First-principles data

| crystal | space group | method | mean electron mass [electron masses] |
|---|---|---|---|
| Li$_{2}$BiSeBr$_{3}$ | P3m1, No. 156 | r2SCAN+D4 | 0.39 |
| tungsten dioxydibromide (WO$_{2}$Br$_{2}$) | Cc, No. 9 | r2SCAN | 0.74 |
| Cu$_{2}$ZrBr$_{6}$ | R$\bar{3}$, No. 148 | r2SCAN+D4 | 2.02 |
| Ba$_{2}$H$_{3}$Br | P$\bar{3}$m1, No. 164 | r2SCAN+rVV10 | 0.53 |
| Ag2ScInS4 | R-3m | r2SCAN+rVV10 | 0.32 |
| PbGa2Br8 | C2/m | r2SCAN | 0.85 |
| Sr2CoO3 | C2/m | r2SCAN | 3.46 |
| AgYS$_{2}$ | I4$_{1}$md, No. 109 | r2SCAN | 0.29 |